hybrid DFT (HSE06) predicts that a regular C-C bond near the interface of SiO2 on the polar faces of 4H-SiC (model 4) (1.1 Å into the 4H-SiC from interface 1, the Si face, (0001), of 4H-SiC against SiO2, at a site bonded to 1 C + 3 Si) (remark: one site in one model) has a shortest distance across the site, C-C (charge state 0) of 1.64 Å.